DFT results

BaCaAg2In2 (space group P-3m1) by DFT (r2SCAN) => colour CIELAB (L*) 83, colour CIELAB (a*) -5, colour CIELAB (b*) 10, colour CIELAB (C*) 11
LaNbN₂ (space group Pnma) by DFT (r2SCAN) => colour CIELAB (L*) 70, colour CIELAB (a*) -6, colour CIELAB (b*) 12, colour CIELAB (C*) 13
YCu₄Zn (space group F4̄3m) by DFT (r2SCAN) => colour CIELAB (L*) 84, colour CIELAB (a*) 1, colour CIELAB (b*) 10, colour CIELAB (C*) 10
Y₆Al₂ON (space group Fm3̄m) by DFT (r2SCAN) => colour CIELAB (L*) 81, colour CIELAB (a*) 5, colour CIELAB (b*) 0.00, colour CIELAB (C*) 5
Cu₃Si (space group Pmmm) by DFT (r2SCAN) => colour CIELAB (L*) 85, colour CIELAB (a*) 0.00, colour CIELAB (b*) 3, colour CIELAB (C*) 3
Mg₃Ni₂AuIn₃ (space group P6̄2m) by DFT (r2SCAN) => colour CIELAB (L*) 81, colour CIELAB (a*) 2, colour CIELAB (b*) -6, colour CIELAB (C*) 7
VNiRh₆ (space group I4/mmm) by DFT (r2SCAN) => colour CIELAB (L*) 90, colour CIELAB (a*) 0.00, colour CIELAB (b*) 0.00, colour CIELAB (C*) 0.00
BeAlB (space group F4̄3m) by DFT (r2SCAN) => colour CIELAB (L*) 65, colour CIELAB (a*) 0.00, colour CIELAB (b*) -5, colour CIELAB (C*) 5